First-principles data

Crystal  Space group  Case  Theory  Remark  Smallest-magnitude principal value of the ⁶⁹Ga hyperfine tensor [MHz]  Gallium-69 hyperfine parameter along the principal axis of second-strongest coupling [MHz]  ⁶⁹Ga A-tensor eigenvalue of largest magnitude [MHz]
wurtzite GaN  P63mc  interstitial Ru, charge +1, spin 1/2, about Cs symmetry, nucleus: Ga with 4 N at 1.84 to 2.14 Å and 1 Ru at 2.28 Å, 2.28 Å from the atom with the most spin, mean of 2 alike  HSE06 hybrid DFT  this charge is never the stable one; the isotropic part lacks core polarization  -18.7  -25.7  -30.7